## copper dialuminide (No. 140), F_i migration, slowest axis, ∥ (001) plane
PBEsol + harmonic transition-state theory on rescaled r²SCAN geometries and vibrations results
remark: not checked against measurements
log10 diffusivity (m²/s, T = 100 °C): -23.1
log10 diffusivity (m²/s, T = 400 °C): -15.5
log10 diffusivity (m²/s, T = 800 °C): -12.0
effective activation energy of diffusivity, −k_B d(ln D)/d(1/T), at 400 °C: 1.26 eV
log₁₀ of the diffusivity prefactor in m²/s at 400 °C: -6.1

## copper (No. 225), He_i migration
RPBE + harmonic transition-state theory on rescaled r²SCAN geometries and vibrations results
remark: not checked against measurements; rough, as the barrier is comparable to kT; most of the impurity would be trapped at vacancies, so a measured diffusivity would be lower
log10 diffusivity (m²/s, T = 100 °C): -7.4
log10 diffusivity (m²/s, T = 400 °C): -7.1
log10 diffusivity (m²/s, T = 800 °C): -6.9
effective activation energy of diffusivity, −k_B d(ln D)/d(1/T), at 400 °C: 0.05 eV
log₁₀ of the diffusivity prefactor in m²/s at 400 °C: -6.7

## titanium disilicide (No. 63), F_i migration, fastest direction: [001]
r²SCAN+rVV10 + harmonic transition-state theory on rescaled r²SCAN geometries and vibrations results
remark: not checked against measurements; most of the impurity would be trapped at vacancies, so a measured diffusivity would be lower
log10 diffusivity (m²/s, T = 100 °C): -12.3
log10 diffusivity (m²/s, T = 400 °C): -9.9
log10 diffusivity (m²/s, T = 800 °C): -8.7
effective activation energy of diffusivity, −k_B d(ln D)/d(1/T), at 400 °C: 0.41 eV
log₁₀ of the diffusivity prefactor in m²/s at 400 °C: -6.8

## Al (Fm-3m), H migration by the interstitial mechanism, no tunneling
PBEsol + harmonic transition-state theory on rescaled r²SCAN geometries and vibrations results
remark: the same calculation in r2SCAN missed its lab check on activation energies
log10 diffusivity (m²/s, T = 100 °C): -8.7
log10 diffusivity (m²/s, T = 400 °C): -7.7
log10 diffusivity (m²/s, T = 800 °C): -7.3
effective activation energy of diffusivity, −k_B d(ln D)/d(1/T), at 400 °C: 0.16 eV
log₁₀ of the diffusivity prefactor in m²/s at 400 °C: -6.5

## tantalum mononitride (No. 187), C_i migration, at rest C takes a site of N and pushes that atom out, in the slowest direction, along [001]
r²SCAN + harmonic transition-state theory results
remark: not checked against measurements; a lower path may have been missed; most of the impurity would be trapped at vacancies, so a measured diffusivity would be lower
log10 diffusivity (m²/s, T = 100 °C): -49.6
log10 diffusivity (m²/s, T = 400 °C): -30.7
log10 diffusivity (m²/s, T = 800 °C): -22.0
effective activation energy of diffusivity, −k_B d(ln D)/d(1/T), at 400 °C: 3.14 eV
log₁₀ of the diffusivity prefactor in m²/s at 400 °C: -7.3

## ditantalum nitride (No. 162), H_i migration, over-barrier hopping only, along the fastest axis, (001) in-plane
PBEsol + harmonic transition-state theory on rescaled r²SCAN geometries and vibrations results
remark: not checked against measurements; reaching this path from the most stable site may cost more
log10 diffusivity (m²/s, T = 100 °C): -14.6
log10 diffusivity (m²/s, T = 400 °C): -11.0
log10 diffusivity (m²/s, T = 800 °C): -9.4
effective activation energy of diffusivity, −k_B d(ln D)/d(1/T), at 400 °C: 0.59 eV
log₁₀ of the diffusivity prefactor in m²/s at 400 °C: -6.6

## Al3Ru2 (No. 139), O_i migration, along [001], the slowest diffusion direction
RPBE + harmonic transition-state theory on rescaled r²SCAN geometries and vibrations results
remark: not checked against measurements
log10 diffusivity (m²/s, T = 100 °C): -35.7
log10 diffusivity (m²/s, T = 400 °C): -22.5
log10 diffusivity (m²/s, T = 800 °C): -16.3
effective activation energy of diffusivity, −k_B d(ln D)/d(1/T), at 400 °C: 2.21 eV
log₁₀ of the diffusivity prefactor in m²/s at 400 °C: -5.9

## titanium aluminide (No. 123), O_i migration, direction of maximum diffusivity, only weakly anisotropic
RPBE + harmonic transition-state theory on rescaled r²SCAN geometries and vibrations results
remark: not checked against measurements; run without spin, though r2SCAN would give the crystal moments; a lower path may have been missed; reaching this path from the most stable site may cost more
log10 diffusivity (m²/s, T = 100 °C): -21.9
log10 diffusivity (m²/s, T = 400 °C): -14.8
log10 diffusivity (m²/s, T = 800 °C): -11.4
effective activation energy of diffusivity, −k_B d(ln D)/d(1/T), at 400 °C: 1.20 eV
log₁₀ of the diffusivity prefactor in m²/s at 400 °C: -5.8